Q: What does harmonic transition-state theory on rev-vdW-DF2 give for the reaction C6H6* → cyclo[CCHCHCHCHCH]* + H* on Mo/N-terminated β-Mo2N(001) (remark: this method missed its lab check on barriers)?
A: The log10 of the rate constant of the forward reaction in s⁻¹ at 200 °C is 2.1, the log10 of the rate constant of the forward reaction in s⁻¹ at 300 °C is 4.0, the log10 of the rate constant of the forward reaction in s⁻¹ at 400 °C is 5.3, the log10 of the site-normalized backward rate constant in s⁻¹ at unit coverages, 300 °C is 6.6 and the common logarithm of the reaction probability per molecule striking the surface from the gas at 300 °C is 0.0.